Computed values

At the GFN1-xTB (tight binding) level, Si5C (Imm2) shows an average DOS within approximately ±0.4 eV of the Fermi level of 0.064 states/eV per atom.